First-principles data

TiGeSi₂N₄O₂ (P1, No. 1); LAK (remark: doubtful: it includes the strain energy of another functional's geometry); energy of mixing from GeSiN2O and TiSiN2O in the Cc structure: 10.12 meV/atom